Simulation summary

crystal, symmetry, theory, net spin moment [μB/atom]
monoclinic In2Te3 (indium(III) telluride), Cc, r²SCAN+rVV10, 0.00
Cs2ScInBr6, Fm-3m, r²SCAN+rVV10, 0.00